Within DFT-r2SCAN, an H atom (neighbours In at 1.79 Å (which has 4 O), Zn at 2.22 Å (4 O), In at 2.27 Å (5 O); nearest O at 2.59 and 2.74 Å) at an O vacancy holding two H (charge +2; as one H on metal and a hydroxyl; the missing O was bonded to 2 In and 2 Zn; nearest metals In at 2.0 Å, In at 2.2 Å, Zn at 2.2 Å, Zn at 2.3 Å and Ga at 3.4 Å) in low-density a-InGaZnO4 model with ρ = 5.24 g·cm⁻³ (remark: such values missed their lab check, which had only other elements; a learned potential made the glass) is found to have a ²H QCC (C_Q) of 0.050 MHz and an asymmetry parameter η of the electric field gradient tensor of 0.23.